With HSE06-D3(BJ)//r2SCAN+rVV10, we obtain for the reaction [C7H5O2]* + MoO2Cl2 → Cl* + [C7H5O2]MoO2Cl at a full inhibitor layer of benzoic acid (bound by PhCOOH + OH* → C7H5O2* + H2O; 3.4 per nm²) on amorphous SiO2 with 4.1 OH/nm² (1.45 nm² surface unit cell) (remark: not checked against measurements; a higher saddle may lie on the way; from a constrained structure, not a true saddle; one patch of a glass that a learned potential made; the slab has a lower form) a transition-state energy (relative to the separated reactants) of 1.01 eV and an activation barrier (from the adsorbed state) of 1.58 eV.
Calculations on the reaction Mo(cht)(CO)3 → C10H7MoO3* + H* (by C-H scission, on the surface's metal atoms; Mo(cht)(CO)3 = tricarbonyl(cycloheptatriene)molybdenum) at a full inhibitor layer of trimethoxy(propyl)silane (bound by Si(nPr)(OMe)3 → SiC5H13O2* + CH3O*; 1.7 per nm²) on bare TiN(100) (1.78 nm² cell) with r2SCAN+rVV10 (remark: not checked against measurements; an unconfirmed saddle) yield a transition-state energy (relative to the separated reactants) of 0.92 eV, an activation barrier (from the adsorbed state) of 2.00 eV and a shift of the transition-state energy by the inhibitor (inhibited less uninhibited surface, each at its best site) of 1.63 eV.
With r2SCAN+rVV10, we obtain for the reaction [C3H5O]* + MoCl5 → Cl* + [C3H5O]MoCl4 at a full inhibitor layer of acetone (bound by acetone → C3H5O* + ½ H2; 4.7 per nm²) on bare W(110) (1.48 nm² cell) (remark: not checked against measurements; the top may be a constrained point on the way into the layer) a transition-state energy (relative to the separated reactants) of -0.77 eV.
Calculations on the reaction [C4H7O]* + HfCp2Me2 → Me* + [C4H7O]Hf(C5H5)2Me* (HfCp2Me2 = bis(cyclopentadienyl)dimethylhafnium) at a full inhibitor layer of butanal (bound by butanal → C4H7O* + ½ H2; 3.8 per nm²), less one molecule per cell, on clean ruthenium (0001) surface (1.57 nm² surface unit cell) with r2SCAN+rVV10 (remark: not checked against measurements; from a constrained structure, not a true saddle) yield a transition-state energy (relative to the separated reactants) of -0.72 eV and an activation barrier (from the adsorbed state) of 0.30 eV.
With ωB97M-V//r2SCAN+rVV10, we obtain for the reaction [C8H17O3P]H* + Hf(NMe2)4 → [C8H17O3P]Hf(NMe2)3* + HNMe2 (Hf(NMe2)4 = tetrakis(dimethylamido)hafnium) at a full inhibitor layer of octylphosphonic acid (bound by OctPO3H2 + OH* → PC8H17O3* + H* + H2O; 5.0 per nm²), less one molecule per cell, on amorphous HfO2 with 6.7 OH/nm² (1.19 nm² surface unit cell) (remark: not checked against measurements; from a constrained structure, not a true saddle; one patch of a glass that a learned potential made; the reference layer relaxed to a lower form) a transition-state energy (relative to the separated reactants) of 3.22 eV and an activation barrier (from the adsorbed state) of 4.05 eV.
With rev-vdW-DF2//r2SCAN+rVV10, we obtain for the reaction Hf(OiPr)4 → Hf(OiPr)3* + OiPr* (Hf(OiPr)4 = tetraisopropoxohafnium) at a full inhibitor layer of acetic acid (bound by AcOH → C2H3O2* + ½ H2; 6.7 per nm²), less one molecule per cell, on clean copper (111) surface (1.48 nm² surface unit cell) (remark: not checked against measurements; the inhibitors move aside, over an unknown barrier) a transition-state energy (relative to the separated reactants) of 0.70 eV, an activation barrier (from the adsorbed state) of 1.42 eV, a shift of the transition-state energy by the inhibitor (inhibited less uninhibited surface, each at its best site) of 1.49 eV and a reaction energy (from the separated reactants to the adsorbed products) of 0.42 eV.
Calculations on the reaction RuCp2 → Ru(C5H5)* + C5H5* (RuCp2 = bis(cyclopentadienyl)ruthenium) on amorphous MoO3 with 4.1 OH per nm² (a model of molybdenum's native oxide) (1.46 nm² cell) with optB88-vdW//r2SCAN+rVV10 (remark: r2SCAN+rVV10 missed its lab check on barriers; a higher saddle may lie on the way; a lower path may exist; one patch of a glass that a learned potential made; the path was followed in a higher electronic state; the saddle covers only part of the step) yield a transition-state energy (relative to the separated reactants) of 1.43 eV.
With rev-vdW-DF2//r2SCAN+rVV10, we obtain for the reaction [C6H6N]* + Ru(tmm)(CO)3 → [C6H6N]Ru(tmm)(CO)2* + CO (Ru(tmm)(CO)3 = tricarbonyl(trimethylenemethane)ruthenium) at a full inhibitor layer of aniline (bound by aniline + OH* → C6H6N* + H2O; 3.6 per nm²), less one molecule per cell, on (0001) surface of wurtzite CoO bearing 5.7 bridging OH groups per square nanometre, representing cobalt native oxide (1.40 nm² surface unit cell) (remark: not checked against measurements; a higher saddle may lie on the way; from a constrained structure, not a true saddle; the constraint may raise the top; this method nearly closes the oxide's gap) a transition-state energy (relative to the separated reactants) of 3.19 eV and an activation barrier (from the adsorbed state) of 3.77 eV.